With HSE06, we obtain for an I-for-As substitution (IAs) in ordered In₀.₇₅Al₀.₂₅As (space group P4̄3m, cubic) (atomically ordered alloy) a distance from the I atom to its nearest neighbour, Al (charge +2) of 2.84 Å and a displacement of the I atom from the lattice site (charge +2) of 0.01 Å.
Calculations on the complex formed by Au at a substitutional site and an O interstitial defect (Au_Si–Oᵢ) in diamond cubic Si (μ_tot(q = 0) = 1 μB, μ_tot(q = -1) = 0 μB) with HISS (remark: this method missed its lab check) yield a transition level above valence band (0/-1) of 0.87 eV and a transition level below conduction band (0/-1) of 0.55 eV.
With ωB97M-V//r2SCAN+rVV10, we obtain for MeOH adsorbed on AlN(10-10), with one F on each top Al and one H on each top N (not dissociated, surface concentration 1.08E14 cm-2) (remark: not checked against measurements) an adsorption energy (negative if bound) of -0.78 eV.
Calculations on the gas-phase ligand exchange TaH3Cp2 + Zn(C2H5)2 → TaH2(C2H5)Cp2 + ZnH(C2H5) with ωB97X-D3(BJ) yield a Ta-H distance (reacting bond in the first reactant) of 1.77 Å, a Ta-H Mayer bond order (reacting bond in the first reactant) of 0.92, a Hirshfeld charge on the Ta in the first reactant of 0.25 e, a Zn-C distance (reacting bond in the second reactant) of 1.96 Å, a Zn-C Mayer bond order (reacting bond in the second reactant) of 0.97 and a Hirshfeld charge on the Zn in the second reactant of 0.48 e.
Calculations on the gas-phase dissociation W(vtms)(CO)4 → W(vtms)(CO)3 + CO (vtms: vinyltrimethylsilane) with r2SCAN-D4//ωB97X-D3(BJ) (remark: not checked against measurements) yield a bond dissociation energy at 0 K of 1.68 eV.
Calculations on solid Ga2(C5H9O2)2(C4H9)4 (C5H9O2 has SMILES [O-]CC1CCCO1, C4H9 has SMILES [CH2-]C(C)C) (molecular solid, space group P1̄, 1 formula unit in the primitive cell, assumed isostructural with the aluminum analog) with PBE0-D4//rev-vdW-DF2 (remark: the same calculation in rev-vdW-DF2 missed its lab check on differences between like compounds; melting and decomposition are ignored; this method overstates metal-organics' vapor pressures, on average over tenfold) yield a log10 of the vapor pressure in Pa (25 °C) of -3.9, a log10 of the vapor pressure in Pa (150 °C) of 3.4, a log10 of the vapor pressure in Pa (200 °C) of 5.2, a log10 of the vapor pressure in Pa (250 °C) of 6.6 and a sublimation temperature at a vapor pressure of 1 Torr of 395 K.
With HSE06, we obtain for a Fe-for-Ga substitution (FeGa) in ordered Ga₀.₅Al₀.₅Sb (space group P4̄m2, tetragonal) (atomically ordered alloy) a distance from the Fe atom to its nearest neighbour, Sb (charge 0) of 2.63 Å, a displacement of the Fe atom from the lattice site (charge 0) of 0.02 Å, a distance from the Fe atom to its nearest neighbour, Sb (charge -1) of 2.64 Å and a displacement of the Fe atom from the lattice site (charge -1) of 0.02 Å.
With r2SCAN, we obtain for an O atom (bonded to 2 In and 1 Ga; 2.85 Å from the defect) at an O vacancy with one H 3.3 Å away (charge -1; as H on metal; the missing O was bonded to 2 Ga and 1 Zn; the metals nearest to the vacant site are Ga at 1.6 Å, In at 2.0 Å, Ga at 2.2 Å, Zn at 3.3 Å and In at 3.7 Å) in amorphous In-Ga-Zn oxide (In:Ga:Zn = 10:1:1) (remark: not checked against measurements; a learned potential made the glass; it may ionize in a larger cell; metals trap two of the electrons, and in HSE06 such forms are almost never as stable as charge +1; includes a lasting rearrangement of the glass; without the cell's charged background, about 0.2 eV higher per unit of positive charge; with the core hole its sign may differ) an initial-state O 1s binding-energy shift (relative to its element's mean in the defect-free film) of -0.09 eV and an initial-state O 1s binding-energy shift (relative to the same atom without the defect) of -0.06 eV.
Calculations on the reaction Mo(PhEt)2(g) → Mo(s) + 2 PhEt(g) (PhEt: ethylbenzene) with r2SCAN+rVV10//rev-vdW-DF2 (remark: this method missed its lab check, putting depositions too far uphill) yield an electronic reaction energy of -1.34 eV, a reaction free energy with each gas at 1 bar (200 °C) of -2.31 eV, a reaction free energy with each gas at 1 bar (300 °C) of -2.51 eV and a reaction free energy with each gas at 1 bar (400 °C) of -2.71 eV.
With optB88-vdW on rev-vdW-DF2 geometries, we obtain for an ordered monolayer of the aminosilane C11H19NSi (O-H* + R-SiMe2(NMe2) → O-SiMe2R* + HNMe2, R = benzyl) on hydroxylated α-quartz SiO₂(0001) (9.7 geminal silanols/nm²) (packing density 2.44 molecules/nm², 2 per supercell) (remark: not checked against measurements) a reaction energy per molecule (from the uncoated surface and the gas, negative if favourable) of -1.16 eV.
With r2SCAN+rVV10, we obtain for a single Ge adatom on TiN(111), with a full layer of NH in the places of the next N (remark: not checked against measurements; an idealized termination) an adsorption energy from the free atom (negative if bound) of -3.145 eV.
With HISS, we obtain for Al_Si near the SiO₂/Al₀.₂₅Ga₀.₇₅N polar-face interfaces (Al₀.₂₅Ga₀.₇₅N(0001̄)/a-SiO₂, N face, interface 2, 5.7 Å into a-SiO₂, site coordinated by 4 O) (remark: one site in one model; a metastable level in HSE06; includes a wider rearrangement of the stack; involves a charge at which the stack's own anions bond to each other; not converged with the cell's size; the same calculation in HSE06 missed its lab check) a transition level above valence band of Al0.25Ga0.75N (+2/+1) of 1.08 eV.